* amorphous Sb18S82: hybrid DFT (HSE06) (remark: a learned potential made the glass; the network and its density may be an artifact of the potential) calculated band gap E$_g$ excluding band-tail states 2.712 eV
* amorphous Sb$_{13}$As$_{11}$Si$_6$S$_{53.9}$Se$_{16.1}$: r²SCAN+D3 (remark: a learned potential made the glass; the network and its density may be an artifact of the potential) calculated band gap E$_g$ excluding band-tail states 2.015 eV